DFT results

HSE06 gives N_i in monoclinic zirconia (P2_1/c, No. 14) (charge +2, spin 1/2, about C1 symmetry, nucleus: Zr with 7 O at 2.03 to 2.28 Å, 2.96 Å from the atom with the most spin) (remark: the isotropic part is numerically unsure by about 3 MHz; the isotropic part lacks core polarization) a principal ⁹¹Zr hyperfine value (smallest in size) of -12.1 MHz, a principal ⁹¹Zr hyperfine value (middle in size) of -12.3 MHz and a principal ⁹¹Zr hyperfine value (largest in size) of -17.9 MHz.

r²SCAN molecular dynamics predicts that the germanium recoil atom in germanium (Ge) (Fd-3m, No. 227) (struck atom bonded to 4 Ge, 17.2 eV transferred, single event, 144 atoms per cell, 0 K, initial momentum along [-1 -0.52 -0.09], 43° off the direction to a bonded atom, Ge lying 3.8 Å downrange at a lateral offset of 1.2 Å) has a kinetic energy of the struck atom (at 664.62 fs) of 0.06 eV and a kinetic energy of the struck atom (at 1002.12 fs) of 0.09 eV.

r²SCAN+rVV10//rev-vdW-DF2 gives the reaction MoCl5(g) + 5/2 HCHO(g) → Mo(s) + 5/2 CO(g) + 5 HCl(g) (remark: this method missed its lab check, putting depositions too far uphill) an electronic reaction energy of 1.92 eV, a reaction free energy with each gas at 1 bar (200 °C) of -1.00 eV, a reaction free energy with each gas at 1 bar (300 °C) of -1.52 eV and a reaction free energy with each gas at 1 bar (400 °C) of -2.04 eV.

r2SCAN predicts that B_i in monoclinic hafnium oxide (P2_1/c, No. 14) has a distance from the B atom to its nearest neighbour, O (charge -1) of 1.41 Å.

HSE06 predicts that B_Si-V_Si in diamond cubic silicon (total magnetic moment 0 μB for q = +1 and 1 μB for q = 0) (remark: such energies were too low in their lab check) has a vertical emission energy if radiative (electron capture at charge +1) of 0.68 eV, a vertical photoionization energy (electron release from charge 0) of 1.07 eV, a vertical emission energy if radiative (hole capture at charge 0) of 0.07 eV and a vertical photoionization energy (hole release from charge +1) of 0.46 eV.

r2SCAN gives O at the Σ7 (0001) twist grain boundary in hcp Ru (substituting on the most compressed Ru site, one solute atom per 1.33 nm²) (remark: this method missed its lab check) a segregation energy from an interstitial site in bulk Ru (negative if bound) of -0.06 eV.

harmonic transition-state theory on RPBE//rev-vdW-DF2 gives the elementary step CHCC* + * → CH* + C2* on Al-terminated Al3Ta(110) a log10 of the forward rate constant in s⁻¹ (200 °C) of -8.1, a log10 of the forward rate constant in s⁻¹ (300 °C) of -4.4, a log10 of the forward rate constant in s⁻¹ (400 °C) of -1.7 and a log10 of the backward rate constant in s⁻¹ (300 °C, per site at unit coverages) of 7.4.

ωB97M-V//ωB97X-D3(BJ) predicts that the gas-phase electron–HfClBr2 collision process yielding the HfClBr⁺ fragment ion, a neutral Br atom and 2 free electrons (remark: not checked against measurements) has a thermochemical threshold energy at 0 K of 11.89 eV.

scalar-relativistic r²SCAN gives an isolated pair of neutral Cl and Fe atoms (lowest electronic state found, classical scattering by the repulsive part of the potential, Cl striking Fe at rest, by laboratory energy) (remark: not checked against measurements) a nuclear stopping cross section (at 163 eV) of 231 eV Å², a nuclear stopping cross section (at 490 eV) of 417 eV Å², a nuclear stopping cross section (at 1635 eV) of 720 eV Å² and a nuclear stopping cross section (at 4904 eV) of 1010 eV Å².

HSE06 predicts that an O vacancy near the interface of HfO2 on GaN(0001) (2.5 Å into the amorphous HfO2 from interface 1, the Ga face, (0001), of GaN against HfO2, at a site bonded to 3 Hf) (remark: one site in one model; the defect moves or rebonds away from this site; a lower structure may be missing; this method missed its lab check) has an effective correlation energy U (charge +1) of -0.90 eV.

HSE06 gives Cr_Ga in IGZO (InGaZnO4) (P2/m, No. 10) (chemically ordered cations, lowest-energy relaxed structure in each charge state) (remark: not checked against measurements) a relaxation volume (charge +2, Fermi level at the valence band top) of 4.7 Å³ and a relaxation volume (charge +2, Fermi level at the conduction band bottom) of 12.1 Å³.

PBE0-D3(BJ)//ωB97X-D3(BJ) gives the gas-phase dissociative ionization e⁻ + AlBr3(C2H4) → AlBr2(C2H4) + Br⁺ + 2 e⁻ (remark: not checked against measurements) a thermochemical threshold energy at 0 K of 15.29 eV.

r²SCAN-D4//ωB97X-D3(BJ) gives the gas-phase dissociative ionization e⁻ + InMe(AsH3) → InMe⁺ + AsH3 + 2 e⁻ (remark: not checked against measurements) a thermochemical threshold energy at 0 K of 7.39 eV.

r2SCAN predicts that B3-type AlN with Sc at 16.7% cation-site occupancy (stress-free, Al40Sc8N48 SQS supercell, one configuration) (remark: not checked against measurements) has an energy relative to the wurtzite phase of 64.1 meV per formula unit.

r²SCAN-D4//PBE0-D3(BJ) gives the gas-phase reaction Rh(EtCp)(cod) → Rh(CH3)(cod) + cyclo[C(CH2)CHCHCHCH] (cod: 1,5-cyclooctadiene) (remark: the same calculation in ωB97M-V missed its lab check on main-group barriers; the saddle lies below the separated products; a bond opens before this saddle, over an unknown barrier) an activation enthalpy at 298 K (one step) of 259.7 kJ/mol.

r²SCAN + T-matrix and Boltzmann transport predicts that Cl on N's site in BN (F-43m) (charge +2, no free-carrier scattering, 1e20 defects/cm³) (remark: this method missed its lab check on dopants that give free carriers; the defect's scattering is probably a little low) has a lattice thermal conductivity at 300 K (with only the defect's force-constant change) of 601 W/(m K).

HSE06-D3(BJ)//r²SCAN+rVV10 gives the reaction PH2* → PH* + H* (decomposition of an adsorbed fragment; the group's H moves to a surface Si atom that is two bonds from its site, and its P atom bonds to a surface Si atom that is two bonds from its site) at the two atoms of one dimer (Si-PH2 and Si-H) on otherwise uncovered Si(001)-2×1 surface, one P atom buried just below the reacting site (2.36 nm² surface cell) (remark: not checked against measurements; a bare dimer is flat rather than buckled in some state) a reaction energy of -0.04 eV and a reaction energy (to the product, at the best site found) of -0.79 eV.

PBEsol on HSE06 geometries predicts that S_N in beta-silicon nitride (charge -2, spin 1/2, on the N site with 3 Si at a mean 1.74 Å, about C1 symmetry, nucleus: S with 2 Si at 2.21 to 2.22 Å, part of the defect, 2.21 Å from the atom with the most spin) (remark: this charge is never the stable one) has a quadrupole coupling eQVzz/h of ³³S of 12.8 MHz and a net spin on the atom (in its Voronoi cell) of 0.133 electrons.

DD-PBE0 + transition-state theory with r²SCAN prefactors predicts that interstitial H in amorphous In-Zn oxide (In:Zn = 1:1) (mean over sites) (remark: a learned potential made the glass; not checked against measurements; only 6 of 28 sites gave a value; in r2SCAN it would probably ionise first at some sites; a larger cell would probably lower r2SCAN's barrier at most sites) has a log10 of the lowest-barrier hop's rate per second (charge -1, from H on metal to a hydroxyl, at 100 °C) of 2.1, a log10 of the lowest-barrier hop's rate per second (charge -1, from H on metal to a hydroxyl, at 250 °C) of 5.2 and a log10 of the lowest-barrier hop's rate per second (charge -1, from H on metal to a hydroxyl, at 400 °C) of 7.0.

LDA predicts that Sc-doped, O-deficient Pca2_1 HfO2 with Sc on 6.25% of cation sites and O vacancies on 1.56% (charge-compensating) plus 1.56% (uncompensated) of the O sites (stress-free, Hf30Sc2O62 SQS supercell, one configuration) (remark: not checked against measurements) has a Hill bulk modulus of 230 GPa and a Hill shear modulus of 110 GPa.

r²SCAN with semicore states gives an In atom (bonded to 6 O at 2.10 to 2.30 Å) (the higher in coupling of 2 such) in amorphous In2O3 (defect-free, quenched sample 1) (remark: such values missed their lab check, which had only other elements; a learned potential made the glass) a quadrupole coupling C_Q of ¹¹⁵In of 202 MHz.

scalar-relativistic r²SCAN predicts that a neutral C atom interacting with a neutral Pd atom in vacuum (collision: head-on, energy: CM frame, electronic state: lowest found) (remark: not checked against measurements) has a distance of closest approach (at 1 eV) of 1.314 Å, a distance of closest approach (at 3 eV) of 1.263 Å, a distance of closest approach (at 10 eV) of 1.151 Å, a distance of closest approach (at 30 eV) of 0.995 Å, a distance of closest approach (at 100 eV) of 0.797 Å and a distance of closest approach (at 300 eV) of 0.614 Å.

RPBE predicts that indium phosphide (InP) (F-43m, No. 216) (sheared along [11-2] on (111), cell otherwise free to relax) has a true shear stress (at 42% shear strain) of 4.33 GPa and a true shear stress (at 45.5% shear strain) of 4.22 GPa.

scalar-relativistic LDA predicts that a neutral Y atom interacting with a neutral Mo atom in vacuum (collision: head-on, energy: CM frame, electronic state: lowest found) (remark: not checked against measurements) has a distance of closest approach (at 1 eV) of 1.729 Å, a distance of closest approach (at 3 eV) of 1.669 Å, a distance of closest approach (at 10 eV) of 1.541 Å, a distance of closest approach (at 30 eV) of 1.367 Å, a distance of closest approach (at 100 eV) of 1.131 Å and a distance of closest approach (at 300 eV) of 0.903 Å.

binary-encounter-Bethe (BEB) theory on Hartree-Fock orbitals with an ωB97M-V threshold gives gaseous Ru(C6H6)(C4H6) (name: (benzene)(butadiene)ruthenium) (remark: not checked against measurements; Hartree-Fock's electronic state may differ from DFT's) an electron-impact ionization rate coefficient (Maxwellian electrons, kT = 2 eV) of 1.6e-15 m³/s, an electron-impact ionization rate coefficient (Maxwellian electrons, kT = 3 eV) of 9.3e-15 m³/s, an electron-impact ionization rate coefficient (Maxwellian electrons, kT = 5 eV) of 4.7e-14 m³/s and an electron-impact ionization rate coefficient (Maxwellian electrons, kT = 10 eV) of 2.1e-13 m³/s.

HISS + transition-state theory with a kT/h prefactor predicts that an O vacancy near the interface of amorphous HfO2 on amorphous InGa3Zn2O8 (0.7 Å into the amorphous InGa3Zn2O8 from interface 1, total charge 0, reaction: the O vacancy + H2 → 2 H on its cations) (remark: one path at one site in one model; an end point may not be fully relaxed; may include a change elsewhere in the stack; not checked against measurements) has a log10 of the zero-point-corrected forward rate per second (at 125 °C) of -5.8 and a log10 of the zero-point-corrected forward rate per second (at 400 °C) of 2.1.

r2SCAN predicts that an O atom (bonded to 3 In and 1 Ga; 3.87 Å from the defect) at an O vacancy holding two H (charge 0; as two H on metals; the missing O was bonded to 1 In and 2 Ga; nearest metals Ga at 1.9 Å, Ga at 2.0 Å, In at 2.3 Å, In at 3.2 Å and Ga at 3.2 Å) in amorphous ternary oxide containing indium and gallium in a mole ratio of 3 to 1 (remark: not checked against measurements; a learned potential made the glass; with the core hole its sign may differ) has an initial-state O 1s binding-energy shift (relative to its element's mean in the defect-free film) of -0.30 eV and an initial-state O 1s binding-energy shift (relative to the same atom without the defect) of 0.13 eV.

ωB97M-V/SMD//B3LYP-D4 with no outer waters predicts that the complexation of aqueous TaO(OH)3(H2O)2 by C3H7NO3 to form Ta(C3H6NO3)(OH)4 plus 2 H2O (ligand, in any protonation state: L-serinate) (remark: not checked against measurements, and ωB97M-V/SMD's mean absolute error on binding constants is 8.1 log units) has a log10 of the equilibrium constant at 25 °C of 7.7 and a standard Gibbs energy of reaction at 25 °C of -44.0 kJ/mol.

LDA predicts that tetragonal (P42/nmc) Hf0.5Zr0.5O2 with B on 6.25% of the cation sites and compensating vacancies on 1.56% of the O sites (stress-free, one quasi-random Hf15Zr15B2O63 cell) (remark: the same calculation in r2SCAN+rVV10 missed its lab check; the tetragonal cell is distorted, and is tetragonal only on average) has an energy relative to the polar Pca21 phase of -14.9 meV per formula unit.

r²SCAN-D4//ωB97X-D3(BJ) gives the EI fragmentation pathway LuBr + e⁻ → Lu⁺ + Br + 2e⁻ (gas phase) (remark: not checked against measurements; includes a large, rough spin-orbit shift) a thermochemical threshold energy at 0 K of 10.67 eV.

scalar-relativistic MP2 gives a neutral Be atom interacting with a neutral Xe atom in vacuum (state: lowest found, energy reference: free atoms) (remark: not checked against measurements) an interaction energy (2.8 Å apart) of 0.406 eV, an interaction energy (3 Å apart) of 0.239 eV, an interaction energy (3.25 Å apart) of 0.111 eV, an interaction energy (3.5 Å apart) of 0.041 eV and an interaction energy (3.75 Å apart) of 0.006 eV.

rev-vdW-DF2 gives SiHF on the Ru/Si-terminated CsCl-type RuSi(110) surface a shortest bond from adsorbate Si to surface Ru of 2.44 Å, a shortest bond from adsorbate Si to surface Si of 2.87 Å, a F-Si bond length within the adsorbate of 1.63 Å and a Si-H bond length within the adsorbate of 1.50 Å.